La2O6W (Pmn2_1, No. 31) | HSE | net spin moment 0.00 μB/atom
Al3Br2Li2NaSb2Te2 (P-4m2, No. 115) | r2SCAN+rVV10 | net spin moment 0.00 μB/atom
Al8Ge10Tc9 (I4mm, No. 107) | GGA-PBEsol | net spin moment 0.00 μB/atom
AlInN4TiZn (Pc, No. 7) | r²SCAN | net spin moment 0.00 μB/atom
LiMoO6Ta (P-42_1m, No. 113) | HSE | net spin moment 0.00 μB/atom
SrY2Sc2HfO6(O2)3 (Cm) | r²SCAN | net spin moment 0.00 μB/atom
AsIn3Se3 (Pmm2, No. 25) | r2SCAN+rVV10 | net spin moment 0.00 μB/atom
Ga2GeRb (I4/mmm, No. 139) | r2SCAN+rVV10 | net spin moment 0.00 μB/atom
CaCe4N6 (C2/m) | r²SCAN | net spin moment 0.00 μB/atom
Bi8CaY7 (Fm-3m, No. 225) | r²SCAN | net spin moment 0.00 μB/atom
Ba2KS5Sb (I4/mcm, No. 140) | r2SCAN+rVV10 | net spin moment 0.00 μB/atom
Cu8Y (Immm, No. 71) | r²SCAN | net spin moment 0.00 μB/atom
LaBiW2O9 (C2/c) | r²SCAN | net spin moment 0.00 μB/atom
BaSrHfNbO6 (F-43m) | r²SCAN (remark: the magnetic order is undecided) | net spin moment 0.04 μB/atom
AlLa2Ru3 (R-3m, No. 166) | revTPSS (remark: the magnetic order is undecided) | net spin moment 0.00 μB/atom
BrFGa2La5Ni3Si3 (R3m, No. 160) | r2SCAN+rVV10 (remark: the magnetic order is undecided) | net spin moment 0.05 μB/atom
S3Sc2 (Fddd, No. 70) | r²SCAN | net spin moment 0.00 μB/atom
Ag24Al6F48GdIn (P-1, No. 2) | r²SCAN (remark: the magnetic order is undecided) | net spin moment 0.09 μB/atom
B7Cd2Ti4Zn2 (P-3m1, No. 164) | r²SCAN | net spin moment 0.00 μB/atom
AlBaP3Th (Cmcm, No. 63) | r²SCAN | net spin moment 0.00 μB/atom
Ag2CdSnSe2S2 (Pm) | r2SCAN+rVV10 | net spin moment 0.00 μB/atom
Nb4Pb2Ta19 (I4/m, No. 87) | r²SCAN | net spin moment 0.00 μB/atom
Sb3Se6Y7 (P-31m, No. 162) | r2SCAN+rVV10 | net spin moment 0.00 μB/atom
ZrTiGeO6 (P321) | GGA-PBEsol | net spin moment 0.00 μB/atom
Al7Ba2BiZr2 (P-3m1, No. 164) | r²SCAN | net spin moment 0.00 μB/atom
AsSc3Se (P4/nmm, No. 129) | GGA-PBEsol | net spin moment 0.00 μB/atom
AgBaCu4 (Cmmm, No. 65) | r²SCAN | net spin moment 0.00 μB/atom
C3SeTi4 (R-3m, No. 166) | r²SCAN | net spin moment 0.00 μB/atom
CoS3Sb (Pnma, No. 62) | r²SCAN | net spin moment 0.00 μB/atom
olivine-type ErGeNaO4 | HSE (remark: 4f moments left out) | net spin moment 0.00 μB/atom
BiLiPt (P6_3/mmc, No. 194) | r2SCAN+rVV10 | net spin moment 0.00 μB/atom
Ba2HfO6Os (Fm-3m, No. 225) | GGA-PBEsol | net spin moment 0.20 μB/atom